DFT results

regular Si–N bond, near-interface, Si<sub>3</sub>N<sub>4</sub> on Al<sub>0.25</sub>Ga<sub>0.75</sub>N polar faces (1.1 Å into the amorphous Si3N4 from interface 2, the N face, (000-1), of Al0.25Ga0.75N against Si3N4, total charge 0, reaction: Si-N + H2O → Si-OH + H-N) was studied in HSE06 hybrid DFT (remark: one path at one site in one model; the bonds that change differ from those named; an end point may not be fully relaxed; may include a change elsewhere in the stack; the path dips below its end; not checked against measurements), where its FS energy referenced to the separated reactants, neutral site and gas-phase H<sub>2</sub>O equals -0.10 eV.